Simulation summary

formula  space group  system  functional  ionization potential [eV]
Mg2RuH6  Fm-3m, no. 225  (111)-oriented surface, film thickness 3.8 Å  DFT (PBEsol)  5.35